formula & symmetry & case & expt. & theory & remark & result \\
\hline
(0001) β-silicon nitride surface & P6$_3$/m, no. 176 & d$_{slab}$ = 5.8 Å & Si3N4 (amorphous): electron affinity 2 eV & HSE06@PBE & - & electron affinity χ 3.33 eV \\
SnSi$_2$O$_6$ & C2, no. 5 & Ga-for-Sn substitution ($\mathrm{Ga_{Sn}}$), 1 of 4 replaced & - & PBE+D3 & doubtful: it includes the strain energy of another functional's geometry & ΔE$_{sub}$ 0.59 eV \\